Simulation summary

Task: estimate the PET-OMat-S (machine-learned potential) result for orthorhombic Ti$_{3}$Ir$_{2}$NiIn$_{2}$Al (space group Amm2).
Answer: average volume per atom 16.3 Å^3/atom

Task: estimate the SCAN+rVV10 result for the (001) surface of tetragonal YNbO4 (space group I41/a) (8.2 Å film).
Answer: ionisation energy 7.60 eV

Q: What does HSE06 give for a (11-20) slab of hexagonal YHfCoAs$_{2}$ (space group P6$_{3}$mc) (8.0 Å thick film)?
A: The calculated band gap is 0.21 eV.

Q: What does LDA give for a (110) slab of cubic TiNbMnRu (space group F-43m) (6.5 Å thick film)?
A: The net spin moment is 0.34 μ_B/atom.